Calculated properties

compound; space group; system; method; remark; result; measured
AlAsO4; I41md; -; r²SCAN+rVV10; -; bulk elastic modulus 239 GPa; AlAsO4 (trigonal, P3121): bulk modulus 36 GPa
Mg21Ta10N30; P-1, No. 2; hydrogen interstitial (H_i); r²SCAN; may include the filling of a band; E_bind (single H interstitial) 0.71 eV; -
Lu2ZnGa2O7; P6_3mc, No. 186; (11-21) facet; r²SCAN; -; surface energy γ 1.28 J/m2; -
FeBeSi; I4mm, No. 107; (110) facet, without spin polarization; r²SCAN; -; workfunction 4.49 eV; -
Mg4NbRh4Al; Cmmm, No. 65; (010) facet, sites: 2; RPA, on RPBE's structures; -; adsorption energy of CO in the random phase approximation -0.30 eV; -
Pb2ZrO6; P4_2/mnm, No. 136; (101) facet; r²SCAN; -; surface energy γ 1.12 J/m2; -
Cs15Ca16CrI16Br32; Cm; -; r²SCAN0; -; atomic volume 39.5 A^3/atom; -
wollastonite-1A (CaSiO3); -; -; r²SCAN; -; formation energy -3.28 eV per atom; formation enthalpy -1583 kJ/mol (β, wollastonite, triclinic, 298 K)